Simulation summary

compound & symmetry & system & functional & remark & result \\
\hline
GdCr$_{0.75}$V$_{0.25}$O$_3$ & Pnma & random solid solution & r²SCAN+U & - & volume 11 Å³/atom \\
trigonal SmLi$_{3}$Sb$_{2}$ & P-3m1 & one lithium and one samarium atom with their lattice sites swapped, charge: 0 & DFT-r2SCAN & - & energy to exchange two nearby atoms 1.83 eV \\
CuSeO4 & P21/m & (10-1) surface, ending in half a plane of Cu over O, from the bulk band edges & DFT-r2SCAN & - & electron affinity 6.3 eV \\
In2GeSe & I-42d & N on Se's site, in the growth that favours it most & r²SCAN+rVV10 with HSE06 band edges & - & formation energy with Fermi level in mid gap 2.18 eV \\
LaY$_7$O$_{12}$ & C2/c & $\mathrm{La_{Y}}$, frac. coords [0.22, 0.25, 0.72], Wyckoff symbol 8f & DD-RSH-CAM & - & transition level above valence band (0/-1) 6.14 eV; transition level below conduction band (0/-1) 0.78 eV; transition level above valence band (-1/-2) 6.85 eV; transition level below conduction band (-1/-2) 0.07 eV \\
Bi$_2$Si$_3$O$_9$ & P6$_3$/m & $\mathrm{F_{O}}$, Wyckoff 12i, x = 0.08, y = 0.66, z = 0.61, growth conditions giving the defect its lowest formation energy & r²SCAN with HSE06 band edges & further charges may be stable & formation energy with Fermi level at valence band top (charge +1) -1.84 eV; formation energy with Fermi level at valence band top (charge 0) 2.31 eV; formation energy with Fermi level at valence band top (charge -1) 6.28 eV \\
NbRuSb half-Heusler(100) & - & Ru-terminated, with NbSb beneath and, on the other side, NbSb-terminated, with Ru beneath & DFT-r2SCAN & - & mean surface energy 2.35 J/m²; mean tensile surface stress averaged over directions 2.7 N/m \\
β-brass (CuZn) & Pm-3m & dilute Si solute & DFT-r2SCAN & it replaces Zn & heat of solution at saturation 0.37 eV; change of volume -0.8 Å³ per solute atom \\
BiRhS & P2$_1$3 & $\mathrm{Br_{S}}$, in the growth regime where the defect forms most readily & r²SCAN with HSE06 band edges & further charges may be stable & formation energy with Fermi level at valence band top (charge +1) 0.36 eV; formation energy with Fermi level at valence band top (charge 0) 1.29 eV \\
HgP$_2$(100) & Pna2$_1$ & Hg-terminated, with P beneath & DFT-r2SCAN & - & tensile surface stress averaged over directions -0.3 N/m \\
Rb$_3$Mn$_2$Cl$_7$(101) & I4/mmm & terminated by half a plane of Cl, with MnCl, Cl and Rb beneath, from the bulk band edges & r²SCAN+U+rVV10 & - & electron affinity 1.9 eV \\
YScO$_3$ & Ibca & $\mathrm{V_{O}}$, frac. coords [0.12, 0.11, 0.16], Wyckoff symbol 16f & DD-RSH-CAM & further charges may be stable & zero phonon line (hole capture at charge +1) 4.26 eV; relaxation energy (hole capture at charge +1) 1.14 eV; mean phonon energy (hole capture at charge +1) 56 meV; lower bound on the Huang Rhys factor (hole capture at charge +1) 20.5; classical barrier to nonradiative capture (hole capture at charge +1) 2.14 eV; emission peak if radiative (hole capture at charge +1) 3.12 eV \\
LiCa2C3H & P4/mbm & C vacancy, site 2d at 0 0.5 0 & r²SCAN with HSE06 band edges & - & zero phonon line (electron capture at charge +2) 1.04 eV; relaxation energy (electron capture at charge +2) 0.55 eV; mean phonon energy (electron capture at charge +2) 106 meV; lower bound on the Huang Rhys factor (electron capture at charge +2) 5.2; classical barrier to nonradiative capture (electron capture at charge +2) 0.11 eV \\
quadruple perovskite YCu3Fe4O12 & Im-3 & (211) surface, ending in YFeO2 (out of YCuFe2O2) over O and O, from the bulk band edges & r²SCAN+U & - & electron affinity 5.0 eV \\
Y5Mo2O12 & C2 & Y migration by the vacancy mechanism, charge: 3, path: the easiest & HSE06 on a learned potential's paths & - & migration barrier 2.73 eV \\
TaS$_3$ & P2$_1$/m & - & r²SCAN+rVV10 & - & states at Fermi level with spin-orbit coupling 0.23 per eV per atom; cohesive energy with spin-orbit coupling 5.18 eV/atom \\
MgF$_2$ & Pbcn & $\mathrm{V_{F}}$ & r²SCAN with HSE06 band edges & - & unpaired electrons (charge +1) 0.00; unpaired electrons (charge 0) 1; unpaired electrons (charge -1) 0.00 \\
Mg$_2$SnSiAs$_4$(110) & I$\bar{4}$ & MgSiAs$_2$-terminated, with As beneath, from the bulk band edges & r²SCAN+rVV10 & - & electron affinity 3.9 eV \\
AgAlSeS(110) & Cc & Ag-terminated, with Se and Ag beneath, from the bulk band edges & DFT-HSE06 & - & electron affinity 3.5 eV \\
BaSrSeS(10$\bar{1}$4) & R3m & BaSrSeS-terminated, with BaSrSeS beneath, from the bulk band edges & r²SCAN+rVV10 & - & ionization potential 4.7 eV \\
melilite-type Na$_2$LiBe$_2$F$_7$(100) & - & LiF-terminated, with F beneath, from the bulk band edges & DFT-r2SCAN & - & ionization potential 9.1 eV \\
C & Fd$\bar{3}$m & $\mathrm{H_{i}}$, in the growth regime where the defect forms most readily & r²SCAN with HSE06 band edges & - & formation energy with Fermi level in mid gap 5.66 eV \\
Sr$_2$ZnPdO$_5$ & Cmc2$_1$ & $\mathrm{F_{O}}$, 4a site at (0, 0.36, 0.68) & DFT-HSE06 & - & transition level above valence band (+1/0) 1.14 eV; transition level below conduction band (+1/0) 0.77 eV \\
scheelite ZrGeO$_4$ & - & $\mathrm{Ge_{Zr}}$, in the growth regime where the defect forms most readily & r²SCAN with HSE06 band edges & further charges may be stable & formation energy with Fermi level in mid gap 2.49 eV \\
Ga$_2$O$_3$ & - & Ge hopping between interstitial positions, β-phase, 4+ charge state & RPA+ on HSE06's orbitals & In r2SCAN a form with the displaced host atom further from the guest, or the host further rearranged, lies up to 0.1 eV below the lowest compact form; r2SCAN's value in the smaller cell, where this and the later corrections are taken, differs from the larger cell's by 0.27 eV; this method missed its lab check & migration barrier (along [0 0 1]) 0.89 eV \\
IrV3O9 & C2/c & - & DFT-r2SCAN & - & energy above hull 4 meV/atom; cohesive energy 5.76 eV/atom; density 4.07 g/cm³; formation energy with spin-orbit coupling -2.169 eV/atom \\
magnetite (Fe3O4) & Fd-3m & (110) surface, ending in half a plane of FeO2 over Fe2O2 & DFT-r2SCAN & - & surface energy 1.2 J/m2 \\
MgGeTe$_2$ & R$\bar{3}$m & $\mathrm{Ge_{i}}$, in the growth regime where the defect forms most readily & r²SCAN+rVV10 with HSE06 band edges & further charges may be stable & formation energy with Fermi level in mid gap 1.00 eV \\
CuPdSbS3 & P212121 & Te on Sb's site & DFT-HSE06 & - & transition level above valence band (+1/0) 0.95 eV; transition level below conduction band (+1/0) 0.39 eV; transition level above valence band (0/-1) 0.95 eV; transition level below conduction band (0/-1) 0.39 eV \\
Pd$_{0.25}$Pt$_{0.75}$Te$_2$ & P$\bar{3}$m1 & random solid solution & r²SCAN+rVV10 & - & volume 25 Å³/atom \\
Zn$_4$SeS$_3$ & P$\bar{4}$3m & $\mathrm{F_{S}}$ & r²SCAN with HSE06 band edges & - & transition level above valence band (+1/-1) 2.22 eV; transition level below conduction band (+1/-1) 0.81 eV \\
beta-La$_2$WO$_6$ & - & $\mathrm{Mg_{La}}$, 4a site at (0.24, 0.05, 0.17) & DFT-HSE06 & - & transition level above valence band (+1/-1) 1.55 eV; transition level below conduction band (+1/-1) 3.20 eV \\